First-principles data

| compound | theory | nearest-neighbour distance to Al at the saddle point for the most facile hop [Å] | adatom height at the transition state of the easiest hop, relative to the clean surface's outermost atom [Å] | Bader charge at the transition state of the lowest-barrier hop [e] | adatom spin moment magnitude (Hirshfeld) at the lowest-barrier hopping saddle point [μB] |
|---|---|---|---|---|---|
| a single S adatom on Al(110) | r2SCAN+rVV10 | 2.34 | 1.05 | -1.63 | 0.00 |